magnesium silver aluminum germanide Mg3AgAl3Ge2 (P-62m)
functional: r2SCAN meta-GGA
size of the Al NMR quadrupolar coupling C_Q: 2.23 MHz
maximum aluminum nuclear quadrupole resonance (NQR) frequency: 0.607 MHz
V_zz(Ge): -2.50 ×10²¹ V/m²
η of the EFG at Ge: 0.00
size of the Ge NMR quadrupolar coupling C_Q: 11.9 MHz
maximum germanium nuclear quadrupole resonance (NQR) frequency: 1.98 MHz

intermetallic HfTaAl6 (P4/mmm)
functional: r2SCAN meta-GGA
size of the Ta NMR quadrupolar coupling C_Q: 1802 MHz
maximum tantalum nuclear quadrupole resonance (NQR) frequency: 386 MHz

SrBiF5 (Pbcm)
functional: r2SCAN meta-GGA
size of the Bi NMR quadrupolar coupling C_Q: 473 MHz
maximum bismuth nuclear quadrupole resonance (NQR) frequency: 77.6 MHz

intermetallic Sr2Ca5Al2 (Cmce)
functional: r2SCAN meta-GGA
size of the Al NMR quadrupolar coupling C_Q: 6.61 MHz
maximum aluminum nuclear quadrupole resonance (NQR) frequency: 1.82 MHz

CaAu2GaSn (P4/nmm)
functional: r2SCAN meta-GGA
size of the Ga NMR quadrupolar coupling C_Q: 10.4 MHz
maximum gallium nuclear quadrupole resonance (NQR) frequency: 5.20 MHz
V_zz(Sn): -10.5 ×10²¹ V/m²
η of the EFG at Sn: 0.00

Pt3CuGa (C2/c)
functional: r2SCAN meta-GGA
size of the Ga NMR quadrupolar coupling C_Q: 10.5 MHz
maximum gallium nuclear quadrupole resonance (NQR) frequency: 5.33 MHz

ordered Ba0.5Sr0.5Si (Amm2)
functional: r2SCAN meta-GGA
size of the Sr NMR quadrupolar coupling C_Q: 20.5 MHz
maximum strontium nuclear quadrupole resonance (NQR) frequency: 3.31 MHz

intermetallic NbCoGa (P6_3/mmc)
functional: r2SCAN meta-GGA
size of the Co NMR quadrupolar coupling C_Q: 64.0 MHz
maximum cobalt nuclear quadrupole resonance (NQR) frequency: 13.7 MHz
V_zz(Ga): 7.16 ×10²¹ V/m²
η of the EFG at Ga: 0.04
size of the Ga NMR quadrupolar coupling C_Q: 29.6 MHz
maximum gallium nuclear quadrupole resonance (NQR) frequency: 14.8 MHz

intermetallic La2IrPdZn (P4/nmm)
functional: r2SCAN meta-GGA
size of the Zn NMR quadrupolar coupling C_Q: 3.42 MHz
maximum zinc nuclear quadrupole resonance (NQR) frequency: 1.03 MHz

zinc cobalt fluoride ZnCoF4 (C2/c)
functional: r²SCAN+U
size of the Co NMR quadrupolar coupling C_Q: 65.3 MHz
maximum cobalt nuclear quadrupole resonance (NQR) frequency: 13.7 MHz

potassium barium vanadium oxide KBaVO4 (Pnma)
functional: r2SCAN meta-GGA
size of the Ba NMR quadrupolar coupling C_Q: 66.4 MHz
maximum barium nuclear quadrupole resonance (NQR) frequency: 36.6 MHz
V_zz(V): -0.80 ×10²¹ V/m²
η of the EFG at V: 0.98
size of the V NMR quadrupolar coupling C_Q: 1.01 MHz
maximum vanadium nuclear quadrupole resonance (NQR) frequency: 0.194 MHz

Tl2AgSbCl6 (P21/c)
functional: r²SCAN+rVV10
size of the Sb NMR quadrupolar coupling C_Q: 5.37 MHz
maximum antimony nuclear quadrupole resonance (NQR) frequency: 1.57 MHz

KNiO4P (Pna2_1)
functional: r²SCAN+U
size of the Ni NMR quadrupolar coupling C_Q: 22.8 MHz
maximum nickel nuclear quadrupole resonance (NQR) frequency: 11.7 MHz
V_zz(P): 2.00 ×10²¹ V/m²
η of the EFG at P: 0.33

scandium chromium rhodium boride Sc2CrRh5B2 (P4/mbm)
functional: r2SCAN meta-GGA
size of the Cr NMR quadrupolar coupling C_Q: 10.8 MHz
maximum chromium nuclear quadrupole resonance (NQR) frequency: 5.41 MHz
V_zz(B): 0.29 ×10²¹ V/m²
η of the EFG at B: 0.84
size of the B NMR quadrupolar coupling C_Q: 0.286 MHz
maximum boron nuclear quadrupole resonance (NQR) frequency: 0.159 MHz

magnesium palladium arsenide Mg2Pd5As (Pbam)
functional: r2SCAN meta-GGA
size of the As NMR quadrupolar coupling C_Q: 43.3 MHz
maximum arsenic nuclear quadrupole resonance (NQR) frequency: 21.7 MHz

cesium thorium tin telluride Cs2Th2SnTe6 (C2/m)
functional: r²SCAN+rVV10
size of the Th NMR quadrupolar coupling C_Q: 365 MHz
maximum thorium nuclear quadrupole resonance (NQR) frequency: 109 MHz
V_zz(Sn): -2.80 ×10²¹ V/m²
η of the EFG at Sn: 0.24

B2K3O6Sc (P-3m1)
functional: r2SCAN meta-GGA
size of the B NMR quadrupolar coupling C_Q: 2.63 MHz
maximum boron nuclear quadrupole resonance (NQR) frequency: 1.31 MHz
V_zz(O): -7.09 ×10²¹ V/m²
η of the EFG at O: 0.64
size of the O NMR quadrupolar coupling C_Q: 4.39 MHz
maximum oxygen nuclear quadrupole resonance (NQR) frequency: 1.23 MHz

intermetallic Mg2PdAl6 (P-3m1)
functional: r2SCAN meta-GGA
size of the Pd NMR quadrupolar coupling C_Q: 45.9 MHz
maximum palladium nuclear quadrupole resonance (NQR) frequency: 13.8 MHz
V_zz(Al): 0.87 ×10²¹ V/m²
η of the EFG at Al: 0.42
size of the Al NMR quadrupolar coupling C_Q: 3.08 MHz
maximum aluminum nuclear quadrupole resonance (NQR) frequency: 0.895 MHz

magnesium cobalt germanide MgCoGe2 (Cmcm)
functional: r2SCAN meta-GGA
size of the Co NMR quadrupolar coupling C_Q: 5.87 MHz
maximum cobalt nuclear quadrupole resonance (NQR) frequency: 1.26 MHz
V_zz(Ge): 10.5 ×10²¹ V/m²
η of the EFG at Ge: 0.20
size of the Ge NMR quadrupolar coupling C_Q: 49.5 MHz
maximum germanium nuclear quadrupole resonance (NQR) frequency: 8.23 MHz

B2LiO6Sb (P2_1/c)
functional: r2SCAN meta-GGA
size of the Sb NMR quadrupolar coupling C_Q: 33.0 MHz
maximum antimony nuclear quadrupole resonance (NQR) frequency: 8.79 MHz
V_zz(B): 2.87 ×10²¹ V/m²
η of the EFG at B: 0.06
size of the B NMR quadrupolar coupling C_Q: 2.82 MHz
maximum boron nuclear quadrupole resonance (NQR) frequency: 1.41 MHz

manganese palladium arsenide MnPd7As2 (I4/mmm)
functional: r2SCAN meta-GGA
size of the As NMR quadrupolar coupling C_Q: 11.0 MHz
maximum arsenic nuclear quadrupole resonance (NQR) frequency: 5.52 MHz

LiCrV2O7 (C2)
functional: r²SCAN+U
size of the Cr NMR quadrupolar coupling C_Q: 5.17 MHz
maximum chromium nuclear quadrupole resonance (NQR) frequency: 2.60 MHz
V_zz(V): 4.53 ×10²¹ V/m²
η of the EFG at V: 0.73
size of the V NMR quadrupolar coupling C_Q: 5.70 MHz
maximum vanadium nuclear quadrupole resonance (NQR) frequency: 1.15 MHz

Cs3Pu3S8Sb (R-3m)
functional: r²SCAN+rVV10
size of the Sb NMR quadrupolar coupling C_Q: 45.0 MHz
maximum antimony nuclear quadrupole resonance (NQR) frequency: 13.5 MHz

beta-BrHfN (R-3m)
functional: r²SCAN+rVV10
size of the N NMR quadrupolar coupling C_Q: 0.465 MHz
maximum nitrogen nuclear quadrupole resonance (NQR) frequency: 0.349 MHz
V_zz(Br): 7.60 ×10²¹ V/m²
η of the EFG at Br: 0.00
size of the Br NMR quadrupolar coupling C_Q: 56.8 MHz
maximum bromine nuclear quadrupole resonance (NQR) frequency: 28.4 MHz